Computed values

When LiVO(AsO4) (Pnma) is calculated with r2SCAN+U, the net magnetic moment is 0.0 μB/atom.